GaAs, vacancy–silicon complex (V_As–Si_Ga), net spin 0 μB at charge 0 and 1 μB at charge -1; HSE06 hybrid DFT (remark: the same atoms are lower as another defect; other motions may carry the capture; one vibration describes it poorly; such barriers missed their lab check, and real ones can be far lower); Marcus barrier for hole capture in charge state -1 0.29 eV
NiAl [Pm-3m], copper replacing aluminum (Cu_Al), rich limits set by the pure elements or spontaneous vacancies, ignoring other compounds; optB86b-vdW on r2SCAN geometries (remark: not checked against measurements); solution energy of Cu under Ni-rich conditions, relative to bulk Cu -0.19 eV; solution energy of Cu under Al-rich conditions, relative to bulk Cu 0.88 eV
monoclinic (P21/c) ZrO₂ with Al on 12.5% and Ti on 6.25% of cation sites and compensating vacancies on 3.12% of O sites, stress-free, one quasi-random Zr26Al4Ti2O62 cell; r2SCAN+rVV10; lattice angle β 99.3 °; volume per cation site 34.23 Å3
bare copper(111), reaction Hf(NEtMe)4 → Hf(NEtMe)3* + NEtMe* (Hf(NEtMe)4 = tetrakis(ethylmethylamido)hafnium) at a full inhibitor layer of 3-hexyne (bound by hexyne → C6H9* + ½ H2; 2.7 per nm²), less one molecule per cell,, 1.48 nm² cell; r2SCAN+rVV10 (remark: the inhibitors move aside, over an unknown barrier); Hf–N distance of the forming or breaking bond in the activated complex 3.16 Å; N–Cu distance of the forming or breaking bond in the activated complex 1.95 Å
gaseous AlF3(C2H4), name: (ethylene)trifluoroaluminium; ωB97X-D3(BJ); centre-to-ligand Al–F distance 1.654 Å; centre-to-ligand Al–C distance 2.474 Å; smallest C2H4-Al-F angle 96 degrees; largest C2H4-Al-F angle 100 degrees; fluorine–aluminum–fluorine angle 118 °
pair of neutral B and Cr atoms in vacuum, lowest electronic state found, head-on collision, by centre-of-mass energy; scalar-relativistic Hartree-Fock (remark: not checked against measurements); classical turning point at 3000 eV 0.1879 Å
alpha-quartz GeO₂ [P3₁21], carbon interstitial (Cᵢ), in the growth that favours it most, with chemical potentials relative to the elements of 0 eV for C; r2SCAN with HSE06 band edges (remark: a lower state may be missing; not checked against measurements); formation energy (charge +2, Fermi level at VBM) -2.25 eV; formation energy (charge +1, Fermi level at VBM) 0.86 eV; formation energy (charge 0, Fermi level at VBM) 3.21 eV; defect formation enthalpy with the Fermi energy at midgap 3.21 eV
dissociation of adsorbed Ir(cyclo[CCHCHCHCH]) into Ir* and cyclo[CCHCHCHCH]* on Ir(111); RPBE//rev-vdW-DF2; E_TS − E_IS, with the adsorbed reactant as initial state 0.82 eV
bare Ti(0001), etch step CH3F(g) → CH3 (on 3 Ti) + F (on 3 Ti) (CH3F breaking its C-F bond), 1.19 nm² cell; transition-state theory on RPBE//r2SCAN+rVV10 (remark: not checked against measurements; its electronic state is in doubt; r2SCAN+rVV10's magnetism here may be an artefact); log10 of the pseudo-first-order rate constant in s⁻¹ per free site, from the gas at 1 Torr and 25 °C -4.2; log10 of the pseudo-first-order rate constant in s⁻¹ per free site, from the gas at 1 Torr and 250 °C -1.0; log10 of the pseudo-first-order rate constant in s⁻¹ per free site, from the gas at 1 Torr and 600 °C 1.0
*CH₃C(CH₂)(CH₃)N → *CH₃C(CH₂)CH₃ + *N on t-WSi₂(112) (tetragonal phase, Si-terminated); harmonic transition-state theory on optB88-vdW//rev-vdW-DF2 (remark: the same calculation in rev-vdW-DF2 missed its lab check on barriers); lg(k_fwd/s⁻¹) at 200 °C 7.7; lg(k_fwd/s⁻¹) at 300 °C 8.8; lg(k_fwd/s⁻¹) at 400 °C 9.6; log10 of the reverse reaction rate per site in s⁻¹ at unit coverages and 300 °C 8.6
AgTe₃ [Im-3m], r2SCAN structure; LAK (remark: without dispersion, so weakly bound layers or chains may lie too far apart; the lattice has imaginary phonons at 295 K in one or more functionals); ρ₀ × λ, isotropic constant electron mean free path 12.3 ×10⁻¹⁶ Ω m²
bare C54-TiSi2(001), surface Si atom (bonded to 4 Ti and Si, and to In of the adsorbate; level with the adsorbate-free surface's top heavy atom; one of 2 alike) beside intact adsorbed InMe3, coverage 0.64 per nm²; RPBE ΔSCF on r2SCAN+rVV10 geometries (remark: its lab check passed, but had no case like this; the thin slab distorts; the surface is metastable, as it has a lower form; at best metastable, as a reacted form is lower); Fermi-referenced Si 2p3/2 XPS binding energy calibrated to a single measured peak 99.26 eV; silicon 2p3/2 core-electron binding energy shift (ΔCEBE) from the same level in the substrate 0.18 eV